harmonic transition-state theory on optB88-vdW//rev-vdW-DF2 gives the dissociation of adsorbed WO2F2 into adsorbed WO2F and F on O-covered, Si-terminated tetragonal WSi2(112) (4.8 O nm⁻²) (slab area 1.24 × 10⁻¹⁴ cm² per cell) (remark: the same calculation in rev-vdW-DF2 missed its lab check on clean surfaces' barriers; the barrier may be too high, as the path starts above the reactants' lowest state; the saddle has no imaginary mode on a rigid slab; the surface itself rearranges; any barrier to entering the layer is left out) a log10 of the reaction probability per collision from the gas (300 °C, if the layer doesn't block it) of 0.0.
RPBE ΔSCF on r2SCAN+rVV10 geometries gives a surface Al atom (bonded to H and 9 Al; 0.2 Å above the adsorbate-free surface's top heavy atom) beside the adsorbed product of the step N2H4 → NHNH2* + H* (N2H4 dissociates at a bond to H) on adsorbate-free Al(111) (surface coverage 0.91 nm⁻²) (remark: its lab check passed, but had no case like this; the product may have lower forms) a core-level Al 2p3/2 binding energy (from the Fermi level, calibrated to one measured line) of 72.65 eV and a core-level Al 2p3/2 binding-energy shift (relative to the substrate's own line) of 0.01 eV.
rev-vdW-DF2 predicts that the band of the C-H stretch of CH3 bonded to Mo and Si (the highest in wavenumber of 3 such; 2 modes per cell) at the reacting site after the step SiHMe3 → SiMe3* + H* on adsorbate-free Mo(110) (computational cell 1.1 nm² in area) (remark: not checked against measurements; the product may have lower forms) has an infrared intensity (per cell, field normal to the surface) of 6.2 km/mol.
harmonic transition-state theory on r2SCAN+rVV10//rev-vdW-DF2 predicts that the dissociation of PH3* into PH2* and H* on Si-terminated hexagonal MoSi2(10-11) (remark: the same calculation in rev-vdW-DF2 missed its lab check on barriers) has a log10 of the forward rate constant in s⁻¹ (200 °C) of 8.4, a log10 of the forward rate constant in s⁻¹ (300 °C) of 9.1, a log10 of the forward rate constant in s⁻¹ (400 °C) of 9.7 and a log10 of the reaction probability per collision from the gas (300 °C) of 0.0.
HSE06 on r2SCAN geometries gives an O atom (bonded to 2 Ga and 1 Zn at 1.84 to 1.97 Å) in amorphous Ga-Zn oxide (Ga:Zn = 1:1) (defect-free, quenched sample 6) (remark: such values missed their lab check; a learned potential made the glass; the sign means little, as η is near 1) a quadrupole coupling C_Q of ¹⁷O of 3.96 MHz.
r2SCAN on HSE06 geometries gives Na in an interstitial position paired with a B substitutional on Si (Na_{i}–B_{Si}) in α-quartz SiO2 (charge +1, spin 1/2, about C1 symmetry, nucleus: O with 1 Si at 1.67 Å and 1 Na at 2.26 Å, with the most spin) (remark: not fully relaxed; in a test radical the isotropic part was over 25% off the all-electron value) an isotropic ¹⁷O hyperfine coupling a of -94.5 MHz and an axial ¹⁷O hyperfine coupling b (A∥ = a + 2b) of -128 MHz.
rev-vdW-DF2 gives an adsorbed Co monomer on ML 1T-HfSe2 (remark: the same calculation in r2SCAN+rVV10 missed its lab check on barriers; functionals disagree on its spin) a hopping diffusion barrier in the easiest direction of 0.903 eV.
B3LYP-D4/C-PCM predicts that the transition state in the aqueous oxidation of the Si-H bond of SiH(CH3)2-H (a cluster model of hydrogen-rich SiC or SiCO) by peracetic acid (3 further explicit waters, etchant at 1 mol/L, one-step oxidation; at this point: Si-O forms, H-O forms, Si-H breaks, O-O breaks and 2 H transfers) has a Si-H distance (bond to the leaving group) of 1.585 Å, a magnitude of the imaginary frequency of 773 cm-1, a Si-O distance (forming bond) of 2.937 Å and an angle between the forming bond and the bond to the leaving group of 9 degrees.
r2SCAN+rVV10 gives the etch step *Al + *NH + HF(g) + HF(g) → *Al-F + *NH-H + HF(g) (HF splitting its H-F bond over Al and NH, with a second HF as the proton's relay) on AlN(10-10) surface with one OH on every surface Al atom and one H on every surface N atom (simulation box with 0.93 nm² in-plane area) (remark: other bonds change too; the saddle covers only a later part of the step; the surface is metastable, as it has a lower form) a change in the cell's outward dipole (at the transition state, from the surface before the step) of 0.03 e Å.
ωB97X-D3(BJ) gives the transition state of the gas-phase protolysis MoOCl4 + CH3C(O)OH → MoO(CH3C(O)O)Cl3 + HCl (singlet path) a Mo-Cl distance (breaking bond) of 3.97 Å, a Mo-Cl Mayer bond order (breaking bond) of 0.06, a H-O distance (breaking bond) of 1.91 Å, a H-O Mayer bond order (breaking bond) of 0.02, a Mo-O distance (forming bond) of 1.94 Å and a Mo-O Mayer bond order (forming bond) of 0.87.
ωB97M-V//ωB97X-D3(BJ) (ωB97X-V for some structures) gives an intermediate in the oxidative addition reaction Ru(CO)3 + GeH4 → RuH(GeH3)(CO)3 in the gas phase (in the singlet state, with the new bonds and those yet to be cleaved) (remark: not checked against measurements) an enthalpy at 298 K relative to the separated reactants of -118.5 kJ/mol.
ωB97M-V//r2SCAN+rVV10 gives the reaction Cu(C2H5)* → Cu vacancy + Cu(C2H5)(g) at a top Cu atom (originally bonded to 3 Cl) on (110)-oriented CuCl surface (periodic surface cell, 1.60 nm² in area) (remark: not checked against measurements; the whole slab distorted, so it may not be the real surface) a desorption energy of the etch product of 2.32 eV.